Simulation summary

1. MoN in P63/mmc, neutral Mo vacancy (site 2 of 2), 32-atom cell: r2SCAN meta-GGA mean density of states in a window of roughly ±0.4 eV centred on E_F 0.397 states/eV per atom
2. TaWN2 (tantalum tungsten nitride) in P-6m2, hexagonal, (11-20) face, 7.2 Å film: PET-OMAD-S (machine-learned potential) surface energy 2.46 J/m²
3. (101) intermetallic PtAl surface in P4/mmm, tetragonal, 12.8 Å film: WC mean density of states in a window of roughly ±0.2 eV centred on E_F 0.278 states/eV per atom
4. intermetallic BeTa3Ga in C2/m, monoclinic, Sn incorporated on the Ga sublattice, 1 in 6: MACE-MPA-0 (machine-learned potential) substitution energy E_sub 1.27 eV
5. SrCd2As2 in P-3m1, Sc substituting for Sr, under +1.2% of biaxial strain in the (0001) plane (on the ordered crystal's own axes), 1 in 6: GGA-PBE (remark: doubtful: it includes the strain energy of another functional's geometry) substitution energy E_sub 1.58 eV
6. stibiocolumbite (SbNbO4), Sn incorporated on the Sb sublattice, 25% Sn: DFT-LDA (remark: doubtful: the moment doesn't fit the electron count, so bands are partly filled on this k-mesh) net magnetic moment of the simulation cell (spin only) 0.883 μ_B, highest spin magnetic moment among all atomic sites 0.333 μ_B
7. Ru2Cu3Al5 in C2/m: GGA-PBEsol formation enthalpy -0.45 eV/atom
8. InGaAsSb in P3m1, trigonal: GGA-PBEsol volume 28.3 Å^3/atom
9. PtPdSi2 (platinum palladium silicide) in Pmc2_1, orthorhombic, (010) face, 5.9 Å film: DFT-LDA mean density of states in a window of roughly ±0.2 eV centred on E_F 0.521 states/eV per atom
10. ordered AlAs0.5Sb0.5 in Pmn2_1, orthorhombic, Se incorporated on the As sublattice, 1 in 8: GGA-PBEsol unit-cell edge length a 4.230 Å, cell length b 8.388 Å, lattice parameter c 5.860 Å, average of the 4 shortest interatomic distances from the doping site 2.573 Å, change in average atomic volume 0.203 %
11. ScSe (scandium selenide), (001) thin film, about 8 Å thick: GGA-PBE work function Φ 2.95 eV
12. In3AlPAs3 in P3m1, trigonal, neutral Al antisite on the P site, 32-atom cell, from the pure elements: PBE+D3 (remark: doubtful: it includes the strain energy of another functional's geometry) formation enthalpy 2.77 eV
13. YCuAs2 (yttrium copper arsenide) in P4/nmm, tetragonal: GGA-PBEsol mean density of states in a window of roughly ±0.4 eV centred on E_F 0.239 states/eV per atom
14. Ba2SrTi3O9 in P3m1, Bi substituting for Ti (site 3 of 3), 1 in 6: B3LYP theoretical maximum bandgap in the neighbourhood of the Fermi energy 1.771 eV, theoretical energy gap between occupied and unoccupied states 1.363 eV, net magnetic moment of the simulation cell (spin only) 1 μ_B, highest spin magnetic moment among all atomic sites 0.194 μ_B
15. CsKPdBr4 (cesium potassium palladium bromide) in Pmmm, orthorhombic: r2SCAN meta-GGA ε(0) 5.0
16. Sc5AlN6 in P2/m: GGA-PBE theoretical energy gap between occupied and unoccupied states 0.140 eV
17. SnPt2Se6 (tin platinum selenide) in P-3m1, trigonal: r2SCAN meta-GGA mean density of states in a window of roughly ±0.4 eV centred on E_F 0.115 states/eV per atom
18. Sr2HfZrO6 (strontium hafnium zirconium oxide) in I4/m, tetragonal: DFT-LDA volume 13.2 Å^3/atom
19. Ti4AlC2As in P-6m2, Si substituting for Al, 1 in 4: r2SCAN meta-GGA mean density of states in a window of roughly ±0.4 eV centred on E_F 0.459 states/eV per atom
20. Mo2SSe2Te in P2_1/m, monoclinic: r²SCAN+D3(BJ) CBM effective mass 0.67 m0
21. MgAl2H8 (magnesium aluminum hydride) in P-3m1, trigonal, 2D slab, 1 layer: HSE06 hybrid DFT theoretical electronic band gap 6.02 eV
22. Sr2CaO3 in P-3m1, neutral O vacancy (next to 6 Sr), under -2.4% of biaxial strain in the (0001) plane ({111} on the underlying cubic axes), 24-atom cell, from the pure elements: GGA-PBE formation enthalpy 6.61 eV
23. Mg2ZnCl6 (magnesium zinc chloride) in C2/m, monoclinic, 2D slab, 1 layer: PBE+D3(BJ) average nearest-neighbor distance ⟨d_NN⟩ 2.485 Å, z_max − z_min of the atomic positions 2.772 Å, unit-cell edge length a 6.221 Å
24. WGeSi in Cmcm, (001) surface, 9.3 Å film: PET-OMat-S (machine-learned potential) surface energy 1.67 J/m²
25. (100) intermetallic MgW surface in Cmmm, orthorhombic, 8.4 Å film: GGA-PBE mean density of states in a window of roughly ±0.2 eV centred on E_F 0.845 states/eV per atom
26. Ta2NbC3 (tantalum niobium carbide) in P-3m1, trigonal: SevenNet-0 (machine-learned potential) K_0 305 GPa
27. Ga13Ge2 (gallium germanide) in R-3m, rhombohedral, Cl incorporated on the Ga sublattice (next to 2 Ge), 1 in 26: GGA-PBEsol (remark: doubtful: it includes the strain energy of another functional's geometry) substitution energy E_sub -1.23 eV
28. Hf, (11-20) film, about 10 Å thick, with Zr for the outermost Hf: GGA-PBEsol work function Φ 3.12 eV
29. CoRuSi4 in P4/mmm: PET-OMat-S (machine-learned potential) volume 14.1 Å^3/atom
30. Ga4P3As in Pmm2: DFT-LDA unit-cell edge length a 3.853 Å, cell length b 7.706 Å, lattice parameter c 5.445 Å
31. NiAs2 (nickel arsenide), (111) thin film, about 10 Å thick, with Sb for the outermost As: DFT-LDA mean density of states in a window of roughly ±0.2 eV centred on E_F 0.603 states/eV per atom
32. (100) intermetallic Mn2FeSn surface in Ama2, orthorhombic, 6.3 Å film: GGA-PBEsol theoretical electronic band gap 0.00 eV